We ran r2SCAN with HSE06 band edges + a polaron self-interaction correction on the point defect Sr_Ge in rutile germanium(IV) oxide (P42/mnm, no. 136) (remark: the host's gap may be too narrow) and found that its transition level above valence band (-1/-2) is 1.60 eV and its transition level below conduction band (-1/-2) is 2.16 eV.
We ran LAK on r2SCAN geometries on rutile GeO2 (P42/mnm) doped with Mo on 2.08% of the Ge sites (7.5×10²⁰ cm⁻³) (neutral dopants in a periodic supercell, undoped r2SCAN lattice parameters, without SOC) (remark: not checked against measurements) and found that its magnetic moment per dopant is 2 μB, its magnetic moment on Mo is 1.69 μB and its magnetic moment on Mo's neighbors is 0.05 μB.
We ran r2SCAN on an In atom (bonded to 6 O; 3.63 Å from the defect) at an O vacancy with one H 2.4 Å away (charge -1; as H on metal; the missing O was bonded to 3 Ga; the metals nearest to the vacant site are Ga at 1.4 Å, Zn at 2.0 Å, Ga at 2.3 Å, Zn at 3.0 Å and Ga at 3.2 Å) in amorphous In-Ga-Zn oxide (In:Ga:Zn = 1:2:1) (remark: not checked against measurements; a learned potential made the glass; metals trap two of the electrons, and in HSE06 such forms are almost never as stable as charge +1; without the cell's charged background, about 0.2 eV higher per unit of positive charge; with the core hole its sign may differ) and found that its initial-state In 1s binding-energy shift (relative to its element's mean in the defect-free film) is 0.19 eV and its initial-state In 1s binding-energy shift (relative to the same atom without the defect) is 0.07 eV.
We ran PBE0-D3(BJ)/SMD//B3LYP-D4 on the wet-chemical oxidation of silicon by an aqueous HF/H2O2 mixture as modeled at the Si-Si bond of the SiH(SiH3)(OH)-SiH3 cluster (concerted oxidation pathway, 3 extra explicit waters, 1 mol L⁻¹ pre-associated etchant) (remark: this method missed its lab check) and found that its Gibbs energy barrier at 25 °C (largest rise from the reactants or any minimum reached first) is 86.9 kJ/mol and its log10 of the Eyring rate per bond in s⁻¹ (25 °C, 1 mol/L of preassociated etchant) is -2.4.
When a gain peak (mostly the Mo-O stretch of O bonded to Mo) in the infrared difference spectrum (after less before, reacting groups only, field normal to the surface, 20 cm-1 line width) of the step MoO2Cl2 → MoO2Cl* + Cl* on bare anatase TiO2(101) (1.2 nm² cell) is calculated with r2SCAN+rVV10 (remark: not checked against measurements; the product may have lower forms), the infrared intensity gained (per cell, as that of one line of the same height) is 53 km/mol.
When the reaction O-Mn(C5H5)* + H2 → O-MnH* + CpH (co-reactant's ligand exchange; following O-H* + MnCp2 → O-Mn(C5H5)* + CpH; the grafted Mn is bonded to one O and one OH of the surface) on silanol-terminated SiO2(101) in the α-cristobalite structure, α_OH = 4.9 OH/nm² (single silanols only) (lateral cell area of 1.63 nm²) is calculated with r2SCAN+rVV10 (remark: the reference surface isn't in its lowest form; the reference surface relaxed to a lower form), the zero-point correction to the activation barrier (from the adsorbed state) is -0.01 eV, the zero-point correction to the transition-state energy (relative to the separated reactants) is 0.06 eV and the zero-point correction to the adsorption energy before reaction is 0.07 eV.
We ran HISS + one-dimensional multiphonon theory with HSE06 coupling on the F_O-Ti_Hf complex in m-hafnium(IV) oxide (on O bonded to 3 Hf at 2.08 Å on average, magnetization 1 μB per cell at charge 0 and 2 μB per cell at charge -1) (remark: from an extrapolated curve; such values missed their lab check badly, and real capture can be far faster) and found that its direct multiphonon capture cross-section at 300 K (electron capture at charge 0) is 1.7e-14 cm².
We ran r2SCAN on an O atom (bonded to 4 Zn; 3.78 Å from the defect) at an O vacancy with one H 4.1 Å away (charge -1; as H on metal; the missing O was bonded to 1 In and 3 Zn; the metals nearest to the vacant site are In at 1.4 Å, Zn at 1.8 Å, Zn at 2.1 Å, Zn at 2.7 Å and Zn at 3.3 Å) in amorphous indium zinc oxide with an atomic In:Zn ratio of 1:3 (remark: such values missed their lab check; a learned potential made the glass; it may ionize in a larger cell; metals trap two of the electrons, and in HSE06 such forms are almost never as stable as charge +1) and found that its quadrupole coupling C_Q of ¹⁷O is 3.33 MHz and its field-gradient asymmetry η is 0.46.
We ran RPBE//r2SCAN+rVV10 on the etch step *Co + *F → CoF(g) (the Co is an adatom, and takes F from the terrace) on Co(0001) with 1.2×10¹⁴ cm⁻² F adsorbed on the terrace (A = 0.84 nm² per surface cell) (remark: not checked against measurements; the open-shell product is less sure) and found that its overall barrier (largest rise from any state to a later one, desorption included) is 2.77 eV.
We ran r2SCAN on antipolar orthorhombic (Pbca) HfO2 with Al on 12.5% of the cation sites and compensating vacancies on 3.12% of the O sites (clamped to the polar phase's (111) plane at -2% biaxial strain, in its own lowest orientation, one quasi-random Hf28Al4O62 cell) (remark: not checked against measurements) and found that its shortest edge of the pseudocubic cell is 4.955 Å, its middle edge of the pseudocubic cell is 4.999 Å and its longest edge of the pseudocubic cell is 5.184 Å.
We ran PBEsol on r2SCAN geometries on Si on Nb's site in NbB2 (P6/mmm) (remark: not checked against measurements) and found that its solution energy (against bulk Si and bulk Nb) is 4.67 eV.
We ran r2SCAN ΔSCF on the Zn_Ga-Li_i complex in GaAs (gallium monoarsenide) (charge 0, atom: Li with 4 As at 2.46 to 2.53 Å, 1 Zn at 2.79 Å and 5 Ga at 2.88 to 2.95 Å, part of the defect) (remark: such values missed their lab check, which had only other elements; one k-point can split like atoms by about 0.3 eV) and found that its core-level Li 1s binding-energy shift (relative to Li on Ga's site at charge -2) is 2.71 eV, its initial-state part of the Li 1s shift (relative to Li on Ga's site at charge -2) is 2.59 eV and its final-state (screening) part of the Li 1s shift (relative to Li on Ga's site at charge -2) is 0.12 eV.
We ran r2SCAN with semicore states on an O atom (bonded to 2 In and 2 Zn at 2.03 to 2.19 Å) in amorphous indium zinc oxide with an atomic In:Zn ratio of 1:2 (quenched, defect-free, sample ID 4) (remark: such values missed their lab check; a learned potential made the glass) and found that its quadrupole coupling C_Q of ¹⁷O is -2.49 MHz.
We ran r2SCAN+rVV10 on an individual C atom on the (0001) surface of Re and found that its distance to the nearest Re atom (at the easiest hop's saddle) is 1.90 Å, its height above the clean surface's outermost atom (at the easiest hop's saddle) is 1.20 Å, its Bader charge (at the easiest hop's saddle) is -0.96 e and its magnitude of its Hirshfeld spin moment (at the easiest hop's saddle) is 0.00 μB.
We ran r2SCAN on HSE06 geometries on the W_In-V_Ga complex in InGaZnO4 (indium gallium zinc oxide) (P2/m, no. 10) (Ga and Zn ordered in rows, charge -1, spin 1/2, on the In site with 6 O at a mean 2.19 Å, about C1 symmetry, nucleus: O with 1 W at 2.00 Å, 1 Ga at 2.09 Å and 2 In at 2.27 to 2.31 Å, 2.0 Å from the atom with the most spin) (remark: sensitive to the k-mesh; in a test radical the isotropic part was over 25% off the all-electron value) and found that its isotropic ¹⁷O hyperfine coupling a is -5.71 MHz and its axial ¹⁷O hyperfine coupling b (A∥ = a + 2b) is -5.26 MHz.
We ran rev-vdW-DF2 on r2SCAN+rVV10 geometries on the reaction Si-O + HCl → Si-Cl + H-O of one molecule with one Si-O bond in HfSiO4 glass (single typical site: bond length 1.62 Å, Si under attack with 4 O neighbors, departing O with 2 Si neighbors and a bond angle of 138°) (remark: the same calculation in r2SCAN+rVV10 missed its lab check on reaction energies; a learned potential made the glass; other bonds change too; the search is unsure in glasses with a metal; the attacked bond doesn't fully break) and found that its reaction energy (from the free gas and the empty glass, negative if favourable) is 1.48 eV.
We ran HSE06 on r2SCAN+rVV10 geometries on Pca2₁ HfO2 with 3.12% Be on cation sites, compensated by vacancies on 1.56% of O sites (-2% biaxial strain relative to the polar phase's (001) plane, lowest-energy orientation for this phase, one Hf31BeO63 SQS cell) (remark: not checked against measurements) and found that its highest filled level relative to the polar Pca21 film's (aligned at the anions) is -0.04 eV and its lowest empty level relative to the polar Pca21 film's (aligned at the anions) is -0.04 eV.
We ran LDA + Landauer transport on the Si-terminated fluorite CoSi2(111) / 4 atomic planes of hcp Ti(0001) / Si-terminated fluorite CoSi2(111) junction (stack listed bottom to top, 7:12:7 surface unit cells, maximum strain 1.5%, twist between close-packed rows of successive crystals 11° then 11°, leads aligned) (remark: the same calculation in r2SCAN missed its lab check on sharp joins of pure metals; an idealized interface; a layer is distorted or partly rebuilt; its magnetic state is unsure) and found that its specific resistance is 3.33 fΩ m², its mean electron reflection probability is 73.4 % and its Landauer conductance per area is 0.2203 ×10¹⁵ S/m².
We ran r2SCAN+rVV10//rev-vdW-DF2 on the decomposition of Si2H6* to SiH3SiH2* + H* over silicon-terminated tetragonal MoSi2(112) with preadsorbed fluorine (16.9 atoms/nm²) (lateral cell area: 1.24 nm²) (remark: the same calculation in rev-vdW-DF2 missed its lab check on clean surfaces' barriers; the layer has a lower arrangement that the search missed; the surface itself rearranges; the layer rearranges into a higher form than its reference, and a lower one may exist; may include a further rebuilding of the surface) and found that its energy of the transition state relative to the gas-phase reactant is 0.79 eV and its energy of the transition state less that on the clean surface, both relative to the gas is 0.74 eV.
When a random O atom in amorphous indium gallium zinc oxide with an atomic ratio of In:Ga:Zn = 1:3:6 (pristine) is calculated with r2SCAN with half a core hole (remark: such values missed their lab check; a learned potential made the glass), the onset of the O K-edge absorption (where the cross-section reaches 0.25 Mb, with 1 eV broadening, calibrated to ZnO's measured peak, mean over 64 sites) is 532.20 eV, the onset of the O K-edge absorption (where the cross-section reaches 0.25 Mb, with 1 eV broadening, calibrated to ZnO's measured peak, lowest of 64 sites) is 530.78 eV, the onset of the O K-edge absorption (where the cross-section reaches 0.25 Mb, with 1 eV broadening, calibrated to ZnO's measured peak, highest of 64 sites) is 533.55 eV, the scatter (1σ) of the onset of the O K-edge absorption (over 64 sites) is 0.52 eV, the onset of the O K-edge absorption (where the cross-section reaches 0.25 Mb, with 1 eV broadening, calibrated to ZnO's measured peak, mean over the 8 sites where it's bonded to 2 Ga and 1 Zn) is 532.63 eV and the onset of the O K-edge absorption (where the cross-section reaches 0.25 Mb, with 1 eV broadening, calibrated to ZnO's measured peak, mean over the 3 sites where it's bonded to 2 Ga and 2 Zn) is 533.17 eV.
We ran binary-encounter-Bethe (BEB) theory on G0W0 levels//ωB97X-D3(BJ) on gaseous CrO2Et2 (name: diethyldioxochromium) (remark: not checked against measurements) and found that its total electron-impact ionization cross section at 100 eV is 18.4 Å², its total electron-impact ionization cross section at 200 eV is 15.2 Å², its total electron-impact ionization cross section at 500 eV is 9.23 Å² and its total electron-impact ionization cross section at 1000 eV is 5.68 Å².
When the reaction AlH3(N(CH3)3)* → AlH3* + N(CH3)3* on Ir(111) precovered with 2.5 Me-amd per nm² (1.61 nm² cell, Me-amd: N,N'-dimethylacetamidinate) is calculated with r2SCAN+rVV10//rev-vdW-DF2 (remark: the same calculation in rev-vdW-DF2 missed its lab check on clean surfaces' barriers; the barrier may be too high, as the path starts above the reactants' lowest state; the clean surface's cell may differ in width; the clean surface's value is doubtful), the energy of the transition state less that on the clean surface, both relative to the gas is 0.73 eV.
We ran transition-state theory on rev-vdW-DF2 on r2SCAN+rVV10 geometries on one NH3 molecule in GeSe2 glass (remark: not checked against measurements; a learned potential made the glass; uncertain by an order of magnitude or more; a real film may be far more permeable; in some cells a lower path may be missing, or the top is approximate, as no saddle converged, or one of the path's saddles is unconfirmed, so the barrier may be too low) and found that its log10 of the permeability in mol/(m s Pa) (dilute gas, 200 °C, median over 5 cells) is -18.0 and its log10 of the permeability in mol/(m s Pa) (dilute gas, 400 °C, median over 5 cells) is -17.2.
We ran RPBE on r2SCAN geometries on a single interstitial In atom in a-Ru46W28N26 (relaxed from the largest voids, site-averaged) (remark: not checked against measurements; a learned potential made the glass; an estimate, as the glass settled further at some sites) and found that its solution energy (against bulk In) is 1.08 eV.
We ran HSE06-D3(BJ)//r2SCAN+rVV10 on the ligand transfer F* + Si(CH3)3(NMe2) → NMe2* + SiF(CH3)3, which hands NMe2 to the added Al atom (originally bonded to 5 F) on α-AlF3(01-12) with one added AlF3 unit (1.92 nm² cell) (remark: not checked against measurements) and found that its adsorption energy before reaction (negative if bound) is -1.41 eV, its reaction energy (from the separated reactants to the adsorbed products, before desorption) is -0.76 eV and its reaction energy (from the separated reactants to the separated products, in the surface's lowest form found) is -0.70 eV.
We ran ωB97M-V with measured sublimation enthalpies and rev-vdW-DF2's formation energy of the solid on the deposition of one formula unit of solid CoSi2 from one Co(CO)3(NO)(g) and 2 SiH2I2(g), releasing 3 CO(g), NO(g) and 4 HI(g) (remark: this method missed its lab check) and found that its reaction enthalpy at 298 K is 1.32 eV.
We ran PBEsol on HSE06 geometries on the Al_Ga-Fe_Ga complex in GaN (gallium mononitride) (charge 0, spin 5/2, about C1 symmetry, nucleus: Ga with 4 N at 1.94 to 1.95 Å, 3.18 Å from the atom with the most spin, the higher in isotropic coupling's size of 2 such) and found that its quadrupole coupling eQVzz/h of ⁶⁹Ga is -2.54 MHz and its net spin on the atom (in its Voronoi cell) is 0.014 electrons.
When the reaction Al(Me2amd)* + F* + H(Me2amd)(g) → Al(Me2amd)2* + HF(g) (Me2amd = N,N'-dimethylacetamidinate) at a top Al atom (originally bonded to 3 F and 3 O) on fluorinated α-Al2O3(0001) with 10.2 F/nm² (reconstructed surface, 1.37 nm² cell) is calculated with RPBE//r2SCAN+rVV10 (remark: not checked against measurements; the surface has many rebuilt forms, and lower ones may exist), the reaction energy of the ligand's uptake is 1.24 eV.
When an O vacancy with added NH near the interface of amorphous La2O3 on amorphous SiO2 (0.5 Å into the amorphous La2O3 from interface 1) is calculated with TASK (remark: one site in one model; a metastable level in HSE06; the glass itself may hold the carrier; the same calculation in HSE06 missed its lab check), the transition level above valence band of amorphous La2O3 (+1/0) is 0.55 eV and the transition level above valence band of amorphous La2O3 (0/-1) is 4.64 eV.
When S on N's site with added H near the interface of Si3N4 on the polar faces of GaN (3.9 Å from the Si3N4/Ga-face GaN(0001) interface (interface 1), on the GaN side) is calculated with r2SCAN (remark: one site in one model; one charge is only metastable; the same calculation in HSE06 missed its lab check), the transition level above valence band of GaN (+2/+1) is 2.52 eV.
When a Ga atom (with a share of the trapped electrons; neighbours O at 1.89, 1.91, 2.05 and 2.10 Å; nearest metal In at 3.05 Å; 1.62 Å from the defect) at an O vacancy (charge 0; the missing O was bonded to 3 In and 1 Ga; nearest metals Ga at 1.6 Å, In at 2.0 Å, In at 2.3 Å, In at 2.7 Å and Ga at 3.4 Å) in amorphous In-Ga oxide (In:Ga = 3:1) is calculated with HSE06 on r2SCAN geometries (remark: such values missed their lab check; a learned potential made the glass; it may ionize in a larger cell), the quadrupole coupling C_Q of ⁷¹Ga is -16.0 MHz and the field-gradient asymmetry η is 0.29.
We ran r2SCAN on the polar Pca2₁ phase of Hf0.5Zr0.5O2 with 6.25 cat.% Sr and 12.5 cat.% Nb (zero external stress, one special quasi-random Hf13Zr13Nb4Sr2O64 cell, domain-wall-free switching with interchange of the spacer and polar layers) (remark: not checked against measurements) and found that its energy of the reversed state relative to the start, with the dopants left in place is 6.5 meV per formula unit and its spontaneous polarization (half the charge switched along c) is 48.1 μC/cm².